crystal & symmetry & system & method & remark & result & experiment \\
\hline
CuPt-ordered GaAs$_{0.5}$Sb$_{0.5}$ (11-20) & R3m & 8.3 Å thick & revPBE & - & E$_{vac}$ − E$_{CBM}$ 3.63 eV & - \\
monoclinic Ga$_{3}$AsP$_{2}$ & Cc & - & LAK & doubtful: it includes the strain energy of another functional's geometry & ΔE$_{f}$ -0.54 eV/atom & - \\
orthorhombic SnGeSSe & Pmc2$_{1}$ & isolated sheet, 3-layer & DFT (LDA) & doubtful & E$_{vac}$ − E$_{CBM}$ 4.51 eV & - \\
BaSrTe2 & P4/mmm & - & r2SCAN+D3(BJ) & - & mean high-frequency relative permittivity 5.380; directionally averaged long-wavelength refractive index 2.320 & - \\
orthorhombic NbTiSi$_{2}$ & Immm & substitutional tantalum impurity at the niobium site ($\mathrm{Ta_{Nb}}$), site fraction 1/8 & DFT-PBE & - & DOS near E$_{F}$ (about ±0.4 eV) 0.516 states/eV per atom & - \\
K2PtCl6-type rubidium hexachlorotitanate (111) & - & 17.1 Å thick & DFT (LDA) & - & E$_{vac}$ − E$_{CBM}$ 4.75 eV & - \\
rhombohedral Ga$_{5}$InN$_{6}$ & R3 & neutral gallium vacancy ($\mathrm{V_{Ga}}$) (site 2 of 3), 24-atom supercell & HSE06@PBE & - & computed energy gap between occupied and unoccupied states 0.855 eV; total spin moment per cell 2.999 Bohr magnetons; largest on-site spin moment 0.270 Bohr magnetons & - \\
rock-salt lead(II) telluride (001) & - & 9.8 Å thick & DFT-r2SCAN & - & E$_{vac}$ − E$_{VBM}$ 4.75 eV & PbTe (Fm-3m): ionisation energy = 5 eV (photoemission threshold) \\